At the r2SCAN+rVV10 level, the removal of one surface atom as SiCl2(g) on Si(110), with one H on each top Si atom, after adsorbing 1.6 HCl per nm² (1.25 nm² cell) (remark: not checked against measurements; a rebuilt layer, which a real surface needn't reach; an upper bound) shows a removal energy at the easiest site found, with any ligands taken from the surface of 1.97 eV.